Simulation summary

zinc-blende GaAs [F-43m], Si on As's site next to interstitial Li, charge 0, C3v symmetry, atom: the defect's Si, with 4 Ga and 1 Li as neighbours by r²SCAN -> on-site IFC along the stiffest principal axis (rest of the lattice fixed) 15.5 eV/Å², middle eigenvalue of the on-site force-constant matrix with all other atoms held fixed 11.0 eV/Å², on-site force constant along the softest direction (all other atoms fixed) 10.9 eV/Å²
Ge(100)-2×1 with both atoms of every dimer capped by a single H, reaction Ge-H* + AlCl3 → Ge-AlCl2* + HCl (ligand exchange on a hydrogen-ended surface), 1.28 nm² cell by r2SCAN+rVV10 (remark: not checked against measurements; a higher saddle may lie on the way; other bonds change too) -> activation barrier relative to the adsorbed state 1.37 eV, transition-state energy relative to the separated reactants 0.50 eV, activation energy of the reverse reaction starting from the adsorbed products 0.36 eV, Ea,overall incl. desorption (largest energy increase from any state to a later one) 1.64 eV
amorphous In-Ga-O with In:Ga = 3:1, In atom (with a share of the trapped electrons; neighbours O at 2.14, 2.19, 2.22 and 2.32 Å; nearest metal In at 2.96 Å; 2.68 Å from the defect) at interstitial H (charge -1; as a hydroxyl; nearest metals Ga at 2.4 Å, In at 2.6 Å, In at 2.7 Å, In at 2.8 Å and In at 2.9 Å) by r²SCAN (remark: a learned potential made the glass; metals trap two of the electrons, and in HSE06 such forms are almost never as stable as charge +1; includes a lasting rearrangement of the glass) -> gain ΔNs in sphere-integrated s-state occupation, referenced to the same atom in the defect-free system 0.13
zircon-type O4SiZr, La_Zr–H_i complex, charge 0, C1 symmetry, local vibrational mode: the 2nd highest of 4, a bend or wag of H across its bond to O by PBEsol at r2SCAN's lattice -> harmonic mode frequency ω (96-site supercell, Brillouin zone sampled at one point) 1247 cm-1
hydroxylated (-111) surface of monoclinic HfO2 (2.3 terminal OH/nm², 2.3 bridging OH/nm², 2.3 H2O/nm²), surface Hf atom (bonded to 6 O, and to O of the adsorbate; 1.9 Å below the adsorbate-free surface's top heavy atom) beside intact adsorbed HCOOH, coverage 0.76 per nm² by r2SCAN ΔSCF on r2SCAN+rVV10 geometries (remark: its lab check passed, but had no case like this; its calibration, in a metal, may not carry over; at best metastable, as a reacted form is lower; less sure for a transition metal in a compound) -> Hf 4f7/2 BE (vs. E_vac of the adsorbate-free surface, one-point calibration to experiment) 21.18 eV
underdense amorphous InGaZnO4 of density 5.53 g/cm³, O atom (bonded to 2 In and 1 Ga; to 2 In and 2 Ga without the defect; 3.17 Å from the defect) at interstitial H (charge -1; as H on metal; nearest metals Ga at 1.5 Å, Ga at 2.7 Å, Ga at 2.8 Å, Ga at 3.2 Å and Zn at 3.3 Å) by r²SCAN (remark: such values missed their lab check; a learned potential made the glass; usually not the lowest form at this charge; includes a lasting rearrangement of the glass) -> C_Q (e²qQ/h) of ¹⁷O 4.44 MHz, η (EFG) 0.78
amorphous In-Ga oxide (In:Ga = 2:1), Ga atom (bonded to 5 O; 3.63 Å from the defect) at an O vacancy holding one H (charge -1; as H on metal; the missing O was bonded to 2 In and 1 Ga; nearest metals Ga at 1.6 Å, In at 1.9 Å, In at 2.4 Å, In at 3.1 Å and Ga at 3.1 Å) by r²SCAN (remark: not checked against measurements; a learned potential made the glass; metals trap two of the electrons, and in HSE06 such forms are almost never as stable as charge +1; without the cell's charged background, about 0.2 eV higher per unit of positive charge; with the core hole its sign may differ) -> initial-state Ga 1s core-level binding energy shift relative to the Ga average in the defect-free film -0.22 eV, initial-state Ga 1s core-level binding energy shift relative to the same atom in the defect-free structure -0.12 eV
GaP (F-43m) with Zn on 1.56% of the Ga sites (3.9×10²⁰ cm⁻³), periodic array of neutral dopants, at the undoped r2SCAN lattice, no spin-orbit coupling by LAK on r2SCAN geometries (remark: not checked against measurements) -> depth of the Fermi level below the VBM 0.128 eV, energy difference between the conduction band edge and the Fermi level (Ec − EF) 2.347 eV
amorphous In-Ga-Zn oxide (In:Ga:Zn = 2:1:1), Zn atom (bonded to 4 O; 3.61 Å from the defect) at an O vacancy (charge +2; the missing O was bonded to 3 In and 1 Ga; nearest metals In at 2.2 Å, In at 2.3 Å, Ga at 2.4 Å, In at 2.5 Å and In at 3.3 Å) by HSE06 on r2SCAN geometries (remark: such values missed their lab check; a learned potential made the glass; the sign means little, as η is near 1) -> zinc-67 quadrupolar coupling C_Q -16.9 MHz
a-Al2O3/a-InGaZnO4 stack, O atom (bonded to 3 Al at 1.80 to 1.90 Å; 2.8 Å from the defect's centre; 1.0 Å into the amorphous Al2O3 from the interface) at an O vacancy with added F (charge +1; 0.9 Å into the amorphous Al2O3 from the interface) in a stack by PBEsol ΔSCF on HSE06 geometries (remark: atoms' shifts narrowly missed their lab check; one small model of the interface; includes a wider rearrangement of the stack; atoms move off their sites) -> O 1s BE shift vs. the same atom without the defect 1.57 eV, O 1s core-level shift in the initial-state approximation, with respect to the same atom in the absence of the defect 1.41 eV, final-state contribution to the O 1s core-level shift relative to the same atom without the defect 0.16 eV
2H-AlN, Mg_Al–Zn_Al complex, charge 0, spin 1, about Cs symmetry, nucleus: Al with 4 N at 1.88 to 1.93 Å, 4.94 Å from the atom with the most spin by PBEsol on HSE06 geometries (remark: the isotropic part lacks core polarization) -> a_iso(²⁷Al) -5.74 MHz, ²⁷Al dipolar hyperfine coupling b (A∥ = a_iso + 2b) 0.53 MHz
a-InGaZnO (In:Ga:Zn = 2:1:3), O atom (neighbours Ga at 1.89 Å (which has 4 O), Zn at 2.07 Å (5 O), Zn at 2.09 Å (4 O), In at 2.20 Å (6 O)), defect-free, quenched sample 5, 1 eV broadening, energy scale calibrated to ZnO's measured peak by r2SCAN with half a core hole (remark: not checked against measurements; a learned potential made the glass) -> oxygen K-edge photoabsorption cross section at peak 1 of 2 1.12 Mb, O K-edge XAS peak cross-section (peak 2 of 2) 1.09 Mb